DFT results

Within TASK, an O vacancy with added 2 H near the interface of amorphous La2O3 on amorphous SiO2 (1.6 Å into the amorphous SiO2 from interface 1) (remark: one site in one model; shallow levels aren't counted; the passivant doesn't stay bonded at the defect; the defect moves or rebonds away from this site; its depth differs with its charge) is found to have an equilibrium trap charge state with E_F at E_v of a-La2O3 of 4 e and an equilibrium defect charge in the n-type limit, E_F = E_C of amorphous La2O3 of 0.00 e.